First-principles data

| compound | symmetry | case | method | remark | result |
|---|---|---|---|---|---|
| corundum aluminum(III) oxide | - | sulfur diffusing interstitially, charge state -2 | r2SCAN meta-GGA | this method missed its lab check | E_m (3D) 2.41 eV |
| SnO | P4/nmm | Mg migration by the interstitial mechanism, tetragonal, charge +2 | HSE06 hybrid DFT | r2SCAN's barrier changed by +0.50 eV from the smaller supercell to the larger, so it may not be converged in the cell's size | E_m (3D) 1.25 eV |
| fluorite-type calcium difluoride | - | gold diffusing interstitially, charge state +1 | HSE06 hybrid DFT | - | E_m (3D) 0.90 eV |
| MgO (magnesium monoxide) | - | gold diffusing interstitially, charge state +1 | RPA+ on HSE06's orbitals | this method missed its lab check | E_m (3D) 0.35 eV |
| monoclinic hafnium(IV) oxide | - | lanthanum diffusing interstitially, charge state +3 | HSE06 hybrid DFT | In r2SCAN a form with the displaced host atom further from the guest, or the host further rearranged, lies up to 0.1 eV below the lowest compact form | E_m along [1 1 0] 2.12 eV |
| ordered ferroelectric Hf0.5Zr0.5O2 | - | argon diffusing interstitially, charge state 0 | RPA+ on r2SCAN's orbitals | r2SCAN's barrier changed by -0.35 eV from the smaller supercell to the larger, so it may not be converged in the cell's size; this method missed its lab check | E_m along [0 0 1] 1.53 eV |
| ZnTe (zinc telluride) | - | tin diffusing interstitially, charge state +2 | r2SCAN meta-GGA | - | E_m (3D) 0.99 eV |
| orthorhombic disilicon dinitride oxide | - | palladium diffusing interstitially, charge state 0 | HSE06 hybrid DFT | - | E_m along [0 0 1] 0.43 eV |
| hexagonal boron nitride | - | carbon diffusing interstitially, charge state -2 | r2SCAN meta-GGA | this method missed its lab check | (0 0 1) in-plane migration barrier 0.95 eV |
| cubic ordered Sn0.125Ge0.875 | P-43m, No. 215 | migration of the germanium vacancy, path: the easiest | r2SCAN on a learned potential's paths | - | migration energy 0.92 eV |
| tetragonal strontium titanium trioxide | - | vacancy-mediated carbon diffusion on the oxygen sublattice, charge state 0 | r2SCAN meta-GGA | - | E_m (3D) 2.14 eV; highest TS energy among impurity hops 2.14 eV |
| α-quartz silicon(IV) oxide | - | iron diffusing interstitially, charge state +1, unpaired electrons: 3 | r2SCAN meta-GGA | - | E_m along [0 0 1] 0.17 eV; upper bound for the barrier height of long-range 3-D migration 0.98 eV |
| 4H-carborundum | - | vacancy-mediated nitrogen diffusion on the carbon sublattice, charge state +2, unpaired electrons: 1 | CCSD(T) embedded in RPA+ | The program warned of lost_moment; The region's orbitals weren't clearly set apart from the rest in both structures, so the two regions may not be alike; this method missed its lab check | (0 0 1) in-plane migration barrier 4.36 eV |
| delafossite CuScO2 | R-3m | Cu migration by the vacancy mechanism, charge: 1, path: the easiest | HSE06 on a learned potential's paths | - | migration energy 1.13 eV |
| rhombohedral lithium metatantalate | - | phosphorus diffusing interstitially, charge state +3 | HSE06 hybrid DFT | - | energy barrier for migration within the (0 0 1) plane 3.60 eV |
| GeO2 | - | F migration by the interstitial mechanism, rutile, charge +1 | RPA+ on HSE06's orbitals | this method missed its lab check | E_m along [1 -1 0] 1.77 eV |
| Si | - | B migration by the vacancy mechanism, diamond-cubic, on Si's site, paired with a vacancy of Si, charge 0, unpaired electrons: 1 | r2SCAN meta-GGA | this method missed its lab check | E_m (3D) 2.48 eV |
| AlN (aluminium nitride) | - | hydrogen diffusing interstitially, charge state -1 | HSE06 hybrid DFT | - | E_m along [0 0 1] 1.84 eV |
| GaAs (gallium monoarsenide) | - | nickel diffusing interstitially, charge state 0 | HSE06 hybrid DFT | - | E_m (3D) 0.43 eV |
| monoclinic zirconium(IV) oxide | - | carbon diffusing interstitially, charge state -2 | RPA+ on HSE06's orbitals | this method missed its lab check | (1 0 0) in-plane migration barrier 2.00 eV |
| ordered zinc-blende Si0.5Ge0.5 | - | copper diffusing interstitially, charge state +1 | RPA+ on HSE06's orbitals | The lowest form's or the saddle's largest moves, in the smaller cell and then in HSE06, add up to over 0.8 Å, so HSE06's value is less sure | E_m (3D) 0.12 eV |
| NaCl (common salt) | - | migration of the sodium vacancy, charge state -1 | HSE06 hybrid DFT | - | migration energy for a nearest-neighbour jump of 3.97 Å 0.63 eV |
| Ge (germanium) | - | arsenic diffusing interstitially, charge state +1 | RPA+ on HSE06's orbitals | The program warned of gap_may_close | E_m (3D) 0.19 eV |
| GaN (gallium mononitride) | - | hafnium diffusing interstitially, charge state +4 | r2SCAN meta-GGA | In r2SCAN a form with the displaced host atom further from the guest, or the host further rearranged, lies up to 0.2 eV below the lowest compact form | energy barrier for migration within the (0 0 1) plane 1.62 eV; upper bound for the barrier height of long-range 3-D migration 2.24 eV |
| BAs | - | W migration by the interstitial mechanism, zinc-blende, charge 0 | CCSD(T) embedded in RPA+ | In r2SCAN the search met a form with two or more host atoms on other elements' sites, 2.8 eV under the path's top; r2SCAN's value in the smaller cell, where this and the later corrections are taken, differs from the larger cell's by 0.29 eV; The region's orbitals weren't clearly set apart from the rest in both structures, so the two regions may not be alike; The program warned of embedding_orbital_count_uncertain; this method missed its lab check | E_m (3D) 3.43 eV |
| ZnO | - | O migration by the vacancy mechanism, wurtzite, charge +2 | CCSD(T) embedded in RPA+ | not checked against measurements | migration energy for a single jump over the second-shortest distance (3.24 Å) 1.36 eV |
| Si3N4 | - | Cr migration by the interstitial mechanism, β-phase, charge +2, unpaired electrons: 4 | HSE06 hybrid DFT | this method missed its lab check | E_m along [0 0 1] 0.36 eV |
| GaSb (gallium(III) antimonide) | - | zirconium diffusing interstitially, charge state +1, unpaired electrons: 3 | r2SCAN meta-GGA | If the spin changes on the way, to 1 unpaired electrons, the barrier in r2SCAN could be as low as 1.47 eV | E_m (3D) 1.91 eV |
| GaP (gallium monophosphide) | - | molybdenum diffusing interstitially, charge state 0 | HSE06 hybrid DFT | If the spin changes on the way, to 4 unpaired electrons, the barrier in r2SCAN could be as low as 1.72 eV; If the spin changes on the way, to 4 unpaired electrons, the barrier in HSE06 could be as low as 1.74 eV; If the spin changes on the way, to 2 unpaired electrons, the barrier in r2SCAN in the smaller cell could be as low as 2.10 eV | E_m (3D) 2.45 eV |
| rutile tin(IV) oxide | - | silver diffusing interstitially, charge state +1 | r2SCAN meta-GGA | - | E_m along [0 0 1] 0.12 eV; upper bound for the barrier height of long-range 3-D migration 1.60 eV |
| InP | - | B migration by the interstitial mechanism, zinc-blende, charge +3 | RPA+ on r2SCAN's orbitals | The lowest form's or the saddle's largest moves, in the smaller cell and then in HSE06, add up to over 0.8 Å, so HSE06's value is less sure | E_m (3D) 1.16 eV |
| garnet Y3Al5O12 | - | copper diffusing interstitially, charge state +2, unpaired electrons: 1 | r2SCAN meta-GGA | this method missed its lab check | E_m along [1 -1 -1] 0.46 eV |